{"formula": "m-ZrO2", "case": "niobium-hydrogen pair (Nb_Zr–H_i), charge -1, spin 1/2, about C1 symmetry, nucleus: Nb with 1 H at 1.77 Å and 7 O at 2.08 to 2.34 Å, part of the defect and with the most spin", "xc": "DFT-HSE06", "remark": "transition-metal guests' couplings missed their lab check; much of the isotropic part may be the PAW potential's error; the PAW potential put a test molecule's isotropic part far off; the orbital term is left out, and may be large", "smallest-magnitude ⁹³Nb A-tensor eigenvalue [MHz]": -170, "intermediate-magnitude ⁹³Nb A-tensor eigenvalue [MHz]": -252, "largest-magnitude ⁹³Nb A-tensor eigenvalue [MHz]": -505, "core-polarisation (CP) term in the isotropic HFCC of niobium-93 [MHz]": -49.2}
{"formula": "monoclinic HfO2", "case": "niobium-strontium pair (Nb_Hf–Sr_Hf), charge -2, spin 1/2, about C1 symmetry, nucleus: Nb with 7 O at 1.93 to 2.32 Å, part of the defect and with the most spin", "xc": "DFT-HSE06", "remark": "transition-metal guests' couplings missed their lab check; much of the isotropic part may be the PAW potential's error; the PAW potential put a test molecule's isotropic part far off; the orbital term is left out, and may be large", "smallest-magnitude ⁹³Nb A-tensor eigenvalue [MHz]": -126, "intermediate-magnitude ⁹³Nb A-tensor eigenvalue [MHz]": -198, "largest-magnitude ⁹³Nb A-tensor eigenvalue [MHz]": -467, "core-polarisation (CP) term in the isotropic HFCC of niobium-93 [MHz]": -47.8}
{"formula": "sapphire (Al2O3)", "case": "aluminum-site niobium, charge -1, spin 3/2, about C3 symmetry, nucleus: Nb with 6 O at 2.11 to 2.16 Å, part of the defect and with the most spin", "xc": "DFT-HSE06", "remark": "transition-metal guests' couplings missed their lab check; much of the isotropic part may be the PAW potential's error; the PAW potential put a test molecule's isotropic part far off; the orbital term is left out, and may be large", "smallest-magnitude ⁹³Nb A-tensor eigenvalue [MHz]": -252, "intermediate-magnitude ⁹³Nb A-tensor eigenvalue [MHz]": -255, "largest-magnitude ⁹³Nb A-tensor eigenvalue [MHz]": -255, "core-polarisation (CP) term in the isotropic HFCC of niobium-93 [MHz]": -38.9}